First-principles data

When the Mg_Al–Ga_Al complex in theta-Al₂O₃ (C2/m, monoclinic) (charge +1, spin 1, on the Al site with 4 O at a mean 1.77 Å and the Al site with 6 O at a mean 1.93 Å, about C1 symmetry, nucleus: Al with 4 O at 1.73 to 1.83 Å, 1.83 Å from the atom with the most spin) is calculated with HSE06, the quadrupole coupling eQVzz/h of ²⁷Al is 10.1 MHz, the field-gradient asymmetry η is 0.38, the net spin on the atom (in its Voronoi cell) is -0.003 electrons, the net s spin on the atom (in its PAW sphere) is -0.003 electrons, the net p spin on the atom (in its PAW sphere) is -0.005 electrons and the net d spin on the atom (in its PAW sphere) is 0.001 electrons.
We ran r²SCAN on HSE06 geometries on the Hf_Al–C_N complex in wurtzite AlN (charge +1, spin 1/2, about C3v symmetry, nucleus: Al with 4 N at 1.88 to 1.95 Å, 7.05 Å from the atom with the most spin) and found that its quadrupole coupling eQVzz/h of ²⁷Al is 4.97 MHz and its net spin on the atom (in its Voronoi cell) is 0.001 electrons.